crystal  case  theory  remark  result
gaseous InHI⁻  singlet, anion of: hydridoiodoindium  ωB97X-D3(BJ)  -  Hirshfeld charge on the In atom -0.18 e; Hirshfeld charge on the H atom -0.28 e; Hirshfeld charge on the I atom -0.54 e
gaseous InMe2(SiCl3)  name: dimethyl(trichlorosilyl)indium  ωB97X-D3(BJ)  -  Hirshfeld charge on the In atom 0.52 e; Hirshfeld charge on each methyl ligand -0.16 e; Hirshfeld charge on the trichlorosilyl ligand -0.20 e
gaseous InMe(OH)  name: hydroxo(methyl)indium  ωB97X-D3(BJ)  -  Hirshfeld charge on the In atom 0.46 e; Hirshfeld charge on the methyl ligand -0.14 e; Hirshfeld charge on the hydroxo ligand -0.32 e; Hirshfeld spin population on the In atom 0.66; Hirshfeld spin population on the methyl ligand 0.23; Hirshfeld spin population on the hydroxo ligand 0.11
gaseous InMe2(hfac)⁺  doublet, cation of: (hexafluoroacetylacetonato)dimethylindium  ωB97X-D3(BJ)  -  Hirshfeld charge on the In atom 0.78 e; least positive Hirshfeld charge on one methyl ligand 0.04 e; most positive Hirshfeld charge on one methyl ligand 0.24 e; Hirshfeld charge on the hexafluoroacetylacetonato ligand -0.06 e; Hirshfeld spin population on the In atom 0.12; lowest Hirshfeld spin population on one methyl ligand 0.10
gaseous InHEt2⁻  doublet, anion of: diethylhydridoindium  ωB97X-D3(BJ)  -  Hirshfeld charge on the In atom 0.01 e; Hirshfeld charge on the lone H on the central In -0.24 e; Hirshfeld charge on each ethyl ligand -0.39 e; Hirshfeld spin population on the In atom 0.75; Hirshfeld spin population on the lone H on the central In 0.06; Hirshfeld spin population on each ethyl ligand 0.1
gaseous In(SiCl3)Cl2⁻  doublet, anion of: dichloro(trichlorosilyl)indium  ωB97X-D3(BJ)  -  Hirshfeld charge on the In atom 0.17 e; Hirshfeld charge on the trichlorosilyl ligand -0.37 e; Hirshfeld charge on each lone Cl on the central In -0.40 e; Hirshfeld spin population on the In atom 0.66; Hirshfeld spin population on the trichlorosilyl ligand 0.19; Hirshfeld spin population on each lone Cl on the central In 0.08
gaseous InMe2(NH2)⁻  doublet, anion of: amidodimethylindium  ωB97X-D3(BJ)  -  Hirshfeld charge on the In atom 0.10 e; Hirshfeld charge on each methyl ligand -0.35 e; Hirshfeld charge on the amido ligand -0.40 e; Hirshfeld spin population on the In atom 0.71; Hirshfeld spin population on each methyl ligand 0.1; Hirshfeld spin population on the amido ligand 0.09
gaseous InMeF(dmp)⁻  doublet, rearranged, anion of: (3-dimethylaminopropyl)fluoro(methyl)indium  ωB97X-D3(BJ)  the ion is at best metastable  Hirshfeld charge on the In atom 0.15 e; Hirshfeld charge on the F atom -0.44 e; Hirshfeld spin population on the In atom 0.71; Hirshfeld spin population on the F atom 0.03
gaseous InO(OH)⁺  doublet, cation of: hydroxooxoindium  ωB97X-D3(BJ)  -  Hirshfeld charge on the In atom 1.21 e; Hirshfeld charge on the lone O on the central In -0.13 e; Hirshfeld charge on the hydroxo ligand -0.09 e; Hirshfeld spin population on the In atom 0.03; Hirshfeld spin population on the lone O on the central In 0.98; Hirshfeld spin population on the hydroxo ligand -0.01
gaseous InMe2(NHtBu)  name: (tert-butylamido)dimethylindium  ωB97X-D3(BJ)  -  Hirshfeld charge on the In atom 0.58 e; Hirshfeld charge on each methyl ligand -0.19 e; Hirshfeld charge on the tert-butylamido ligand -0.22 e
gaseous InH(OMe)⁺  singlet, cation of: hydrido(methoxo)indium  ωB97X-D3(BJ)  -  Hirshfeld charge on the In atom 1.08 e; Hirshfeld charge on the lone H on the central In 0.01 e; Hirshfeld charge on the methoxo ligand -0.09 e
gaseous InBr3(SMe2)⁺  doublet, in loosely held pieces, cation of: tribromo(dimethyl sulfide)indium  ωB97X-D3(BJ)  DFT may falsely share the charge between the ion's pieces  Hirshfeld charge on the In atom 0.60 e; least positive Hirshfeld charge on one Br atom -0.13 e; most positive Hirshfeld charge on one Br atom -0.07 e; Hirshfeld spin population on the In atom 0.01; lowest Hirshfeld spin population on one Br atom 0.00; highest Hirshfeld spin population on one Br atom 0.24
gaseous InO  name: indium monoxide  ωB97X-D3(BJ)  -  Hirshfeld charge on the In atom 0.38 e; Hirshfeld charge on the O atom -0.38 e; Hirshfeld spin population on the In atom 0.03; Hirshfeld spin population on the O atom 0.97
gaseous InMe2(OtBu)⁻  doublet, anion of: (tert-butoxo)dimethylindium  ωB97X-D3(BJ)  -  Hirshfeld charge on the In atom 0.20 e; least positive Hirshfeld charge on one methyl ligand -0.34 e; most positive Hirshfeld charge on one methyl ligand -0.33 e; Hirshfeld charge on the tert-butoxo ligand -0.53 e; Hirshfeld spin population on the In atom 0.70; Hirshfeld spin population on each methyl ligand 0.11
gaseous In(CH2Ph)Cl2⁻  doublet, anion of: (benzyl)dichloroindium  ωB97X-D3(BJ)  -  Hirshfeld charge on the In atom 0.24 e; Hirshfeld charge on the benzyl ligand -0.37 e; least positive Hirshfeld charge on one Cl atom -0.45 e; most positive Hirshfeld charge on one Cl atom -0.43 e; Hirshfeld spin population on the In atom 0.67; Hirshfeld spin population on the benzyl ligand 0.18
gaseous InH3(SMe2)⁺  doublet, in loosely held pieces, cation of: (dimethyl sulfide)trihydridoindium  ωB97X-D3(BJ)  DFT may falsely share the charge between the ion's pieces  Hirshfeld charge on the In atom 0.56 e; Hirshfeld spin population on the In atom 0.36